Calculated properties

## gas-phase reaction BH2I → BH2 + I
PBE0-D3(BJ) results
remark: not checked against measurements
ΔH_diss(298 K) of the bond: 359.5 kJ mol⁻¹
reaction entropy at 298 K and 1 bar: 121 J/(mol K)

## gas-phase reaction Al(NMe2)2(OiPr) → Al(NMe2)(OiPr) + NMe2
PBE0-D3(BJ) results
remark: not checked against measurements
ΔH_diss(298 K) of the bond: 358.9 kJ mol⁻¹
reaction entropy at 298 K and 1 bar: 197 J/(mol K)

## gas-phase reaction HfCl3(acac) → HfCl3 + acac, acac: acetylacetonato
ωB97M(2)//PBE0-D3(BJ) results
remark: not checked against measurements
ΔH_diss(298 K) of the bond: 536.6 kJ mol⁻¹

## the gas-phase reaction BH2Ph → BH2 + Ph
CCSD(T)//PBE0-D3(BJ) results
remark: not checked against measurements
ΔH_diss(298 K) of the bond: 499.5 kJ mol⁻¹

## gas-phase reaction Sn(OH) → Sn + OH
CCSD(T)//PBE0-D3(BJ) results
remark: not checked against measurements; spin-orbit coupling is treated only roughly
ΔH_diss(298 K) of the bond: 342.0 kJ mol⁻¹

## gas-phase reaction WCl5(NCO) → WCl5 + NCO
r2SCAN-D4//PBE0-D3(BJ) results
remark: not checked against measurements; spin-orbit coupling is treated only roughly
ΔH_diss(298 K) of the bond: 274.1 kJ mol⁻¹

## gas-phase reaction SnHI3 → SnHI2 + I
CCSD(T)//PBE0-D3(BJ) results
ΔH_diss(298 K) of the bond: 242.1 kJ mol⁻¹

## gas-phase reaction Zr(NMe2)3(SH) → Zr(NMe2)3 + SH
ωB97M(2)//PBE0-D3(BJ) results
remark: not checked against measurements
ΔH_diss(298 K) of the bond: 405.7 kJ mol⁻¹

## the gas-phase reaction BiMe2(OMe) → BiMe2 + OMe
r2SCAN-D4//PBE0-D3(BJ) results
remark: not checked against measurements
ΔH_diss(298 K) of the bond: 233.2 kJ mol⁻¹

## gas-phase reaction TaF5(OMe2) → TaF5 + Me2O
ωB97M(2)//PBE0-D3(BJ) results
remark: not checked against measurements
ΔH_diss(298 K) of the bond: 112.2 kJ mol⁻¹

## gas-phase reaction Pd(mmp)2 → Pd(mmp) + mmp, mmp: 1-methoxy-2-methyl-2-propoxo
CCSD(T)//PBE0-D3(BJ) results
remark: not checked against measurements
ΔH_diss(298 K) of the bond: 354.9 kJ mol⁻¹

## the gas-phase reaction Sn(CH2Ph)Cl3 → SnCl3 + CH2Ph
CCSD(T)//PBE0-D3(BJ) results
ΔH_diss(298 K) of the bond: 241.5 kJ mol⁻¹

## the gas-phase reaction SiMe3(OtBu) → SiMe3 + OtBu
ωB97M-V//PBE0-D3(BJ) results
remark: not checked against measurements
ΔH_diss(298 K) of the bond: 497.3 kJ mol⁻¹
free energy change ΔG for the reaction at 298 K, 1 bar: 442 kJ mol⁻¹
free energy change ΔG for the reaction at 500 K, 1 bar: 403 kJ mol⁻¹
free energy change ΔG for the reaction at 700 K, 1 bar: 364 kJ mol⁻¹

## the gas-phase reaction GeF4 → GeF3 + F
ωB97M(2)//PBE0-D3(BJ) results
ΔH_diss(298 K) of the bond: 516.2 kJ mol⁻¹

## gas-phase reaction Bi(NH2)3 → Bi(NH2)2 + NH2
CCSD(T)//PBE0-D3(BJ) results
remark: not checked against measurements
ΔH_diss(298 K) of the bond: 245.2 kJ mol⁻¹

## gas-phase reaction Hf(NMe2)3(OiPr) → Hf(NMe2)3 + OiPr
ωB97M-V//PBE0-D3(BJ) results
remark: not checked against measurements
ΔH_diss(298 K) of the bond: 515.9 kJ mol⁻¹
free energy change ΔG for the reaction at 298 K, 1 bar: 464 kJ mol⁻¹
free energy change ΔG for the reaction at 500 K, 1 bar: 426 kJ mol⁻¹
free energy change ΔG for the reaction at 700 K, 1 bar: 388 kJ mol⁻¹